Simulation summary

Q: What does SCAN0 give for AuGaSe$_2$ (P4$_2$/m, #84)?
A: The computed E$_g$^dir is 4.752 eV.

Task: estimate the r2SCAN+rVV10 result for ScHBrI (P6$_3$mc, #186).
Answer: harmonic average of the effective mass of holes over crystal directions 0.825 m₀

Q: What does DFT-PBEsol give for Pd$_5$In (R32, #155) (on the lattice of Ag5In)?
A: The resistivity ρ at 300 K is 14.7 μΩ-cm.

Q: What does r2SCAN+D3(BJ) give for TaSn$_3$Se$_8$ (P2/m, #10) (remark: without LO-TO splitting)?
A: The ω$_{max}$(Γ) is 259 cm-1.